bare Mo(110), reaction Ta(NtBu)(NMe2)3 → Ta(NtBu)(NMe2)2* + NMe2* (Ta(NtBu)(NMe2)3 = (tert-butylimido)tris(dimethylamido)tantalum) at a full inhibitor layer of (dimethylamino)trimethylsilane (bound by SiMe3(NMe2) → SiC5H14N* + ½ H2; 2.0 per nm²), less one molecule per cell,, 1.54 nm² cell | optB88-vdW//r²SCAN+rVV10 (remark: not checked against measurements) | E<sub>TS</sub> − E(separated reactants) -1.73 eV | activation energy from the adsorbed state 0.75 eV | shift of the transition-state energy by the inhibitor, inhibited less uninhibited surface, each at its best site 1.71 eV | energy of the adsorbed products relative to the separated reactants -2.21 eV
bare TiN(100) surface, reaction Mo(CO)6 → Mo(CO)5* + CO* at a full inhibitor layer of benzenethiol (bound by PhSH → C6H5S* + ½ H2; 2.8 per nm²), lateral cell area: 1.78 nm² | r²SCAN+rVV10 (remark: not checked against measurements; from a constrained structure, not a true saddle; the inhibitors move aside, over an unknown barrier) | E<sub>TS</sub> − E(separated reactants) 0.87 eV | shift of the transition-state energy by the inhibitor, inhibited less uninhibited surface, each at its best site 1.95 eV
a-HfO<sub>2</sub> (6.7 OH/nm²), reaction O-H* + Hf(NMe2)4 → O-Hf(NMe2)3* + HNMe2 (Hf(NMe2)4 = tetrakis(dimethylamido)hafnium) at a full inhibitor layer of butanoic acid (bound by nPrCOOH + OH* → C4H7O2* + H2O; 5.0 per nm²), lateral cell area: 1.19 nm² | optB88-vdW//r²SCAN+rVV10 (remark: not checked against measurements; from a constrained structure, not a true saddle; one patch of a glass that a learned potential made) | E<sub>TS</sub> − E(separated reactants) 5.27 eV | activation energy from the adsorbed state 6.24 eV | shift of the transition-state energy by the inhibitor, inhibited less uninhibited surface, each at its best site 7.29 eV
amorphous Si3N4 with 4.3 NH2 and 4.3 NH per nm², reaction N-H* + Ru(tmm)(CO)3 → N-Ru(CO)3(tmm·H)* (Ru(tmm)(CO)3 = tricarbonyl(trimethylenemethane)ruthenium) at a full inhibitor layer of pinacolborane (bound by HBpin + H* → BC6H12O2* + H2; 1.7 per nm²), less one molecule per cell,, 1.16 nm² cell | ωB97M-V//r²SCAN+rVV10 (remark: not checked against measurements; its edge-sharing tetrahedra may be unusually reactive; one patch of a glass that a learned potential made; the slab has a lower form) | E<sub>TS</sub> − E(separated reactants) 0.51 eV | activation energy from the adsorbed state 1.40 eV | shift of the transition-state energy by the inhibitor, inhibited less uninhibited surface, each at its best site -0.04 eV | energy of the adsorbed products relative to the separated reactants -0.23 eV
bare (0001) face of ruthenium, reaction [C6H6N]* + HfCp2Me2 → Me* + [C6H6N]Hf(C5H5)2Me* (HfCp2Me2 = bis(cyclopentadienyl)dimethylhafnium) at a full inhibitor layer of aniline (bound by aniline → C6H6N* + ½ H2; 1.9 per nm²), lateral cell area: 1.57 nm² | r²SCAN+rVV10 (remark: not checked against measurements; from a constrained structure, not a true saddle) | E<sub>TS</sub> − E(separated reactants) -0.65 eV | activation energy from the adsorbed state 0.28 eV
bare W(110), reaction HfCpCl3 → Hf(C5H5)Cl2* + Cl* (HfCpCl3 = trichloro(cyclopentadienyl)hafnium) at a full inhibitor layer of aniline (bound by aniline → C6H6N* + ½ H2; 2.7 per nm²), 1.48 nm² cell | optB88-vdW//r²SCAN+rVV10 (remark: not checked against measurements; the top may be a constrained point on the way into the layer) | E<sub>TS</sub> − E(separated reactants) -0.70 eV
bare TaN(100), cubic phase, distorted, reaction Ru(EtCp)(NC4H4) → Ru(EtCp)* + NC4H4* (Ru(EtCp)(NC4H4) = (ethylcyclopentadienyl)(pyrrolyl)ruthenium), lateral cell area: 1.54 nm² | r²SCAN+rVV10 (remark: this method missed its lab check on barriers; a higher saddle may lie on the way; a structure isn't fully relaxed; the ideal slab's distortion is peculiar to this cell) | E<sub>TS</sub> − E(separated reactants) -2.98 eV
hydroxylated hexagonal La<sub>2</sub>O<sub>3</sub>(0001) (10.0 OH/nm²), reaction Ru(tmm)(CO)3 → RuC7H6O3* (in which the surface's O-H bond parts; Ru(tmm)(CO)3 = tricarbonyl(trimethylenemethane)ruthenium), lateral cell area: 1.20 nm² | ωB97M-V//r²SCAN+rVV10 (remark: r2SCAN+rVV10 missed its lab check on barriers; the slab has a lower form; the surface has many forms, and lower ones may exist) | E<sub>TS</sub> − E(separated reactants) -0.01 eV
bare (111) face of rhodium, reaction [C4H9S]* + MoCl5 → Cl* + [C4H9S]MoCl4 at a full inhibitor layer of butanethiol (bound by BuSH → C4H9S* + ½ H2; 7.0 per nm²), lateral cell area: 0.99 nm² | rev-vdW-DF2//r²SCAN+rVV10 (remark: not checked against measurements; a surface atom is drawn up, over an unknown barrier; an inhibitor lifts off the surface, over an unknown barrier; from a constrained structure, not a true saddle; its electronic state is in doubt; r2SCAN+rVV10's magnetism here may be an artefact) | E<sub>TS</sub> − E(separated reactants) 3.04 eV
bare (111) face of copper, reaction HfCp2Me2 → HfC11H13* + CH3* (HfCp2Me2 = bis(cyclopentadienyl)dimethylhafnium) at a full inhibitor layer of acetylacetone (enol) (bound by Hacac → C5H7O2* + ½ H2; 2.7 per nm²), less one molecule per cell,, lateral cell area: 1.48 nm² | optB88-vdW//r²SCAN+rVV10 (remark: not checked against measurements; a lower path may exist; from a constrained structure, not a true saddle; the inhibitors move aside, over an unknown barrier) | E<sub>TS</sub> − E(separated reactants) -0.01 eV | activation energy from the adsorbed state 1.13 eV | shift of the transition-state energy by the inhibitor, inhibited less uninhibited surface, each at its best site 0.03 eV
a-SiO<sub>2</sub> (4.1 OH/nm²), reaction O-[C6H15Si]* + HfCl4 → O-HfCl3* + [C6H15Si]Cl at a full inhibitor layer of (tert-butyl)(dimethylamino)dimethylsilane (bound by SiMe2(tBu)(NMe2) + H* → SiC6H15* + C2H7N; 2.1 per nm²), lateral cell area: 1.45 nm² | rev-vdW-DF2//r²SCAN+rVV10 (remark: not checked against measurements; one patch of a glass that a learned potential made; the slab has a lower form) | E<sub>TS</sub> − E(separated reactants) 1.85 eV | activation energy from the adsorbed state 2.38 eV | energy of the adsorbed products relative to the separated reactants 0.11 eV | reaction energy to the fully separated products, referenced to the separated reactants 0.00 eV
bare Co(0001), reaction Ru(tmm)(CO)3 → Ru(tmm)(CO)2* + CO* (Ru(tmm)(CO)3 = tricarbonyl(trimethylenemethane)ruthenium) at a full inhibitor layer of trimethoxy(propyl)silane (bound by Si(nPr)(OMe)3 → SiC6H15O3* + ½ H2; 1.4 per nm²), 1.47 nm² cell | optB88-vdW//r²SCAN+rVV10 (remark: not checked against measurements; from a constrained structure, not a true saddle; the inhibitors move aside, over an unknown barrier) | E<sub>TS</sub> − E(separated reactants) -2.34 eV
amorphous WO3 with 4.1 OH per nm² (a model of tungsten's native oxide), reaction [C4H9O3P]H* + MoO2Cl2 → [C4H9O3P]MoO2Cl* + HCl at a full inhibitor layer of butylphosphonic acid (bound by BuPO3H2 + OH* → PC4H10O3* + H2O; 1.4 per nm²), less one molecule per cell,, 1.46 nm² cell | HSE06-D3(BJ)//r²SCAN+rVV10 (remark: not checked against measurements; a lower path may exist; from a constrained structure, not a true saddle; one patch of a glass that a learned potential made; the products lie above the transition state) | E<sub>TS</sub> − E(separated reactants) -0.23 eV
a-Al<sub>2</sub>O<sub>3</sub> (7.2 OH/nm²), reaction O-H* + SiH2Cl2 → O-SiH2Cl* + HCl, lateral cell area: 1.11 nm² | optB88-vdW//r²SCAN+rVV10 (remark: r2SCAN+rVV10 missed its lab check on barriers; a lower path may exist; an adduct forms first, over the path's highest saddle; one patch of a glass that a learned potential made; other bonds change too; the saddle covers only part of the step; the slab has a lower form) | transition-state energy (relative to the separated reactants, after an earlier step) -0.88 eV
hydroxyl-covered wurtzite ZnO(0001) (bridging OH coverage 5.6 nm⁻²), reaction O-H* + HfCl4 → O-HfCl3* + HCl at a full inhibitor layer of butanethiol (bound by BuSH + OH* → C4H9S* + H2O; 5.5 per nm²), less one molecule per cell,, lateral cell area: 1.44 nm² | optB88-vdW//r²SCAN+rVV10 (remark: not checked against measurements; from a constrained structure, not a true saddle; the polar slab has an unscreened field; the top may be a constrained point on the way into the layer) | E<sub>TS</sub> − E(separated reactants) -0.15 eV | shift of the transition-state energy by the inhibitor, inhibited less uninhibited surface, each at its best site 2.45 eV
model of the native oxide film on cobalt, wurtzite CoO(0001) with bridging OH at a surface density of 5.7 nm⁻², reaction [C4H9S]* + MoO2Cl2 → Cl* + [C4H9S]MoO2Cl at a full inhibitor layer of butanethiol (bound by BuSH + OH* → C4H9S* + H2O; 5.7 per nm²), less one molecule per cell,, lateral cell area: 1.40 nm² | HSE06-D3(BJ)//r²SCAN+rVV10 (remark: not checked against measurements; from a constrained structure, not a true saddle; its electronic state is in doubt; the top may be a constrained point on the way into the layer) | E<sub>TS</sub> − E(separated reactants) 0.43 eV